PBEsol predicts that Au2 cluster adsorbed on the bare TiN(111) surface with Ti termination (before reaction with the surface) (remark: the same calculation in r2SCAN+rVV10 missed its lab check; the program warned about an electronic state; the slab's magnetism may be an artefact) has an energy of the heaped or upright form less the flat-lying form of 2.65 eV.

HSE06+D3(BJ)//r2SCAN+rVV10 predicts that Cu_4 on clean Si(100)-p(2×2) with buckled dimers (before reaction with the surface) (remark: the same calculation in r2SCAN+rVV10 missed its lab check; an atom lies within the surface) has an energy of the heaped or upright form less the flat-lying form of 0.66 eV.

PBEsol gives a supported W3 cluster on SiO2(101) in the α-cristobalite phase (NH2 density 4.9 nm⁻²) (before reaction with the surface) (remark: the same calculation in r2SCAN+rVV10 missed its lab check; may include a change of the surface itself; rests on an intact structure that is metastable against reacting with the surface; the surface is metastable, as it has a lower form) an energy of the heaped or upright form less the flat-lying form of -0.76 eV.

PBEsol gives a 6-atom Sn cluster on monolayer MoS2 (unreacted with the surface) (remark: the same calculation in r2SCAN+rVV10 missed its lab check) an energy of the heaped or upright form less the flat-lying form of -1.40 eV.

PBEsol predicts that a 2-atom Au nanocluster on Ru(0001) with O occupying 25% of the hcp hollows in a (2×2) superstructure (before reaction with the surface) (remark: the same calculation in r2SCAN+rVV10 missed its lab check) has an energy of the heaped or upright form less the flat-lying form of 1.19 eV.

rev-vdW-DF2 gives a 5-atom Rh cluster on bare α-Al2O3(0001) (unreacted with the surface) (remark: the same calculation in r2SCAN+rVV10 missed its lab check; the flat form isn't level) an energy of the heaped or upright form less the flat-lying form of 0.23 eV.